potassium hexafluororhenate(IV) (K2ReF6) [P-3m1, no. 164] by hybrid DFT (HSE06) -> electronic dielectric constant 2.18, optical refractive index 1.48, optical anisotropy Δn 0.022, sub-bandgap reflectance 0.037, αel 9.04 Å³ per formula unit
C10H24BrN2NaO5 [C2, no. 5] by r²SCAN+rVV10 and r²SCAN (remark: signs depend on the cell's orientation) -> piezoelectric modulus e34 0.12 C/m², piezoelectric modulus e36 0.12 C/m²
AlIn3Sb4 [I-42m, no. 121] by r²SCAN+rVV10 and r²SCAN -> maximum longitudinal piezoelectric coefficient e33* 0.12 C/m², highest longitudinal piezoelectric charge constant d 1.8 pC/N, maximum shear piezoelectric coefficient d 3.3 pC/N, abs(dh) 0.0 pC/N, longitudinal piezoelectric g constant maximised over direction 13.3 mV m/N, maximum thickness-mode electromechanical coupling coefficient k_t² 0.1 %
AuSeO3 [P-1, no. 2], conduction electrons by HSE06+SOC -> thermoelectric power (TEP) at 300 K with doping of 1e+18 per cubic centimetre -644 uV/K, thermoelectric power (TEP) at 300 K with doping of 1e+19 per cubic centimetre -447 uV/K, thermoelectric power (TEP) at 300 K with doping of 1e+20 per cubic centimetre -258 uV/K, thermoelectric power (TEP) at 300 K with doping of 1e+21 per cubic centimetre -119 uV/K
potassium cuprate(III) (KCuO2) [Cmcm, no. 63], T = 600 K by DFT (r2SCAN) -> cubic anharmonicity of the forces at classical thermal amplitudes as a percentage of the harmonic term 23, 100 × τ_4ph⁻¹/τ_total⁻¹ for heat-carrying modes 27, wave-like tunneling share of κL in percent 11
Sr3Se2S [P-3m1, no. 164] by r²SCAN and r²SCAN+rVV10 -> static dielectric constant κ 10.2
α-B2O3 [P3121] by DFT (r2SCAN) (remark: without LO-TO splitting) -> maximum zone-center phonon frequency (no LO-TO splitting) 1477 1/cm
Ga3Pb3Ge2SbO14 [P321, no. 150], holes in the valence band by HSE06+SOC -> thermoelectric power (TEP) at 900 K with doping of 1e+18 per cubic centimetre 735 uV/K, thermoelectric power (TEP) at 900 K with doping of 1e+19 per cubic centimetre 537 uV/K, thermoelectric power (TEP) at 900 K with doping of 1e+20 per cubic centimetre 339 uV/K, thermoelectric power (TEP) at 900 K with doping of 1e+21 per cubic centimetre 146 uV/K
MoSrSiO5 [C2/c, no. 15] by r²SCAN+U -> E_f -2.87 eV/atom
BiLa6O12 [R-3, no. 148] by DFT (r2SCAN) -> 1D u_rms(La) at 0 K 0.034 Å, 1D u_rms(Bi) at 0 K 0.027 Å, 1D u_rms(O) at 0 K 0.061 Å
GaZnPS [R3m, no. 160], holes in the valence band by r²SCAN+SOC -> thermoelectric power (TEP) at 900 K with doping of 1e+18 per cubic centimetre 666 uV/K, thermoelectric power (TEP) at 900 K with doping of 1e+19 per cubic centimetre 468 uV/K, thermoelectric power (TEP) at 900 K with doping of 1e+20 per cubic centimetre 276 uV/K, thermoelectric power (TEP) at 900 K with doping of 1e+21 per cubic centimetre 121 uV/K
KB21H18 [C2], electrons by r²SCAN+SOC -> thermoelectric power (TEP) at 600 K with doping of 1e+18 per cubic centimetre -733 uV/K, thermoelectric power (TEP) at 600 K with doping of 1e+19 per cubic centimetre -534 uV/K, thermoelectric power (TEP) at 600 K with doping of 1e+20 per cubic centimetre -336 uV/K, thermoelectric power (TEP) at 600 K with doping of 1e+21 per cubic centimetre -133 uV/K